Simulation summary

When monoclinic Ag₂HgSiTe₄ (space group Pc) (temperature: 600, bands: hse06, carriers: electrons, doping: 19) is calculated with perturbation theory (r²SCAN), the ε∞ used in AMSET is 10.1.
When cubic ordered In₀.₂₅Al₀.₇₅Sb (space group P4̄3m) is calculated with perturbation theory (r²SCAN), the ε∞ used in AMSET is 11.0.
When monoclinic NaInSb₂ (space group P2₁) is calculated with perturbation theory (r²SCAN), the ε∞ used in AMSET is 11.3.
When tetragonal AgCu₂PSe₄ (space group I4̄2m) (temperature: 600, bands: hse06, carriers: holes, doping: 19) is calculated with perturbation theory (r²SCAN), the ε∞ used in AMSET is 11.5.
When monoclinic CsGaP₂ (space group P2₁) (temperature: 900, bands: hse06, carriers: electrons, doping: 19) is calculated with perturbation theory (r²SCAN), the ε∞ used in AMSET is 6.6.
We ran perturbation theory (r²SCAN) on rhombohedral Ca₇Sn₂Bi₂ (space group R3̄m) (temperature: 900, bands: hse06, carriers: holes, doping: 19) and found that its ε∞ used in AMSET is 9.4.
We ran perturbation theory (r²SCAN) on CuAu3Ga2Al2Te8 (space group P-4) (temperature: 900, bands: hse06, carriers: holes, doping: 19) and found that its ε∞ used in AMSET is 12.2.
We ran perturbation theory (r²SCAN) on monoclinic ordered Sn₀.₅Ge₀.₅Se (space group P2₁/c) (temperature: 600, bands: hse06, carriers: electrons, doping: 19) and found that its ε∞ used in AMSET is 14.0.
When rhombohedral KBa₃Ce₃PaAs₈ (space group R3̄m) (temperature: 600, bands: hse06, carriers: holes, doping: 19) is calculated with perturbation theory (r²SCAN), the ε∞ used in AMSET is 13.1.
When monoclinic ordered Mg₀.₅Cd₀.₅Se₂ (space group P2₁/c) (temperature: 600, bands: hse06, carriers: holes, doping: 19) is calculated with perturbation theory (r²SCAN), the ε∞ used in AMSET is 7.6.
When orthorhombic InGa₅N₆ (space group Pmc2₁) (temperature: 300, bands: hse06, carriers: holes, doping: 19) is calculated with perturbation theory (r²SCAN), the ε∞ used in AMSET is 5.8.
When monoclinic copper diphosphide (space group P2₁/c) (temperature: 600, bands: hse06, carriers: holes, doping: 19) is calculated with perturbation theory (r²SCAN), the ε∞ used in AMSET is 14.5.
When orthorhombic AgCu₃O₂ (space group Ibam) (temperature: 900, bands: hse06, carriers: electrons, doping: 19) is calculated with perturbation theory (r²SCAN+U), the ε∞ used in AMSET is 6.7.
We ran perturbation theory (r²SCAN) on tetragonal ordered In₀.₅Al₀.₅P (space group I4̄2d) (temperature: 300, bands: hse06, carriers: electrons, doping: 19) and found that its ε∞ used in AMSET is 8.3.
We ran perturbation theory (r²SCAN) on Cd2SbAs (space group Pca21) and found that its ε∞ used in AMSET is 19.6.
We ran perturbation theory (r²SCAN) on Y4C3 (space group I-43d) and found that its ε∞ used in AMSET is 13.7.
When CuZnAuSiTe4 (space group I-4) (temperature: 600, bands: hse06, carriers: holes, doping: 19) is calculated with perturbation theory (r²SCAN), the ε∞ used in AMSET is 12.5.
When Ba3MgTe2S3 (space group P63/m) (temperature: 600, bands: hse06, carriers: electrons, doping: 19) is calculated with perturbation theory (r²SCAN), the ε∞ used in AMSET is 6.9.
When rhombohedral Ca₃Bi₂Te₆ (space group R3̄m) is calculated with perturbation theory (r²SCAN), the ε∞ used in AMSET is 10.9.
We ran perturbation theory (r²SCAN) on monoclinic PdSiSe₃ (space group C2/m) and found that its ε∞ used in AMSET is 8.0.
When stannite CuZn₂GaSe₄ (space group I4̄2m) is calculated with perturbation theory (r²SCAN), the ε∞ used in AMSET is 7.7.
When rhombohedral Cu₄Pt₃O₈ (space group R3̄m) (temperature: 600, bands: hse06, carriers: holes, doping: 19) is calculated with perturbation theory (r²SCAN+U), the ε∞ used in AMSET is 9.6.
When cubic Si₁₉C₄ (space group P4̄3n) (temperature: 900, bands: hse06, carriers: holes, doping: 19) is calculated with perturbation theory (r²SCAN), the ε∞ used in AMSET is 10.0.
We ran perturbation theory (r²SCAN) on monoclinic TeSe₂ (space group P2/c) (temperature: 300, bands: hse06, carriers: holes, doping: 19) and found that its ε∞ used in AMSET is 8.9.
When rhombohedral TlAgBi₂Se₄ (space group R3̄m) (temperature: 600, bands: hse06, carriers: electrons, doping: 19) is calculated with perturbation theory (r²SCAN), the ε∞ used in AMSET is 17.8.
When HgTe3 (space group C2) (temperature: 300, bands: hse06, carriers: electrons, doping: 19) is calculated with perturbation theory (r²SCAN), the ε∞ used in AMSET is 26.5.
We ran perturbation theory (r²SCAN) on monoclinic KBaBiUO₇ (space group P2₁/m) and found that its ε∞ used in AMSET is 4.4.
We ran perturbation theory (r²SCAN) on orthorhombic Sr₅Al₂Sb₆ (space group Pbam) (temperature: 300, bands: hse06, carriers: electrons, doping: 19) and found that its ε∞ used in AMSET is 10.6.
When CuBeAuGeTe4 (space group I-4) (temperature: 600, bands: hse06, carriers: electrons, doping: 19) is calculated with perturbation theory (r²SCAN), the ε∞ used in AMSET is 15.3.
When tetragonal ZnAl₂SnAs₄ (space group I4̄) (temperature: 300, bands: hse06, carriers: electrons, doping: 19) is calculated with perturbation theory (r²SCAN), the ε∞ used in AMSET is 10.2.
When rhombohedral YAgTe₂ (space group R3m) (temperature: 900, bands: hse06, carriers: holes, doping: 19) is calculated with perturbation theory (r²SCAN), the ε∞ used in AMSET is 8.5.
We ran perturbation theory (r²SCAN) on cubic ZrCoBi (space group F4̄3m) and found that its ε∞ used in AMSET is 18.6.